DFT results

formula & case & theory & remark & carbon-iodine distance in the activated complex (bond being broken) [Å] & abs(ν$_{imag}$) at the TS, rigid slab [cm-1] & transition-state net Bader charge of the adsorbate [e] & ΔE$_{ZPE}$‡ for the forward reaction [eV] \\
\hline
reaction CH$_{3}$CH$_{2}$I* → C$_{2}$H$_{5}$* + I* on Ir(111) precovered with 1.9 hfac per nm² & 1.61 nm² cell, hfac: hexafluoroacetylacetonate & rev-vdW-DF2 & further bonds break past the saddle & 2.74 & 128 & 0.40 & -0.14 \\